DFT results

* ZnMoF5 (C2/c), (001) surface, ending in half a plane of ZnF over F, from the bulk band edges: HSE ionization potential (IP) 8.28 eV
* ZnSO4·H2O (C2/c), (011) surface, ending in O over 2 O, from the bulk band edges: r²SCAN ionization potential (IP) 8.06 eV
* BiInS₃ (Pnma), (102) slab, terminated by S over Bi, from the bulk band edges: r2SCAN+rVV10 ionization potential (IP) 6.17 eV
* antifluorite lithium selenide, (110) slab, terminated by a half-occupied layer of Li₂Se over Li₂Se, from the bulk band edges: HSE ionization potential (IP) 5.68 eV
* lithium tetrachlorogallate (P2₁/c), (100) slab, terminated by Cl over Li, from the bulk band edges: r²SCAN ionization potential (IP) 8.19 eV
* Ca3Ga2Si3O12 (Ia-3d), (110) surface, ending in half a plane of O over 2 O, from the bulk band edges: HSE ionization potential (IP) 8.20 eV
* Zn₃GaAlSe₆ (R3), (112̄0) slab, terminated by Zn₂Se₂ (out of Zn₂Se₃) over GaAlSe₃, from the bulk band edges: r²SCAN ionization potential (IP) 6.03 eV
* NbVF₆ (P1̄), (110) slab, terminated by F over F and F, from the bulk band edges: r2SCAN+U ionization potential (IP) 4.70 eV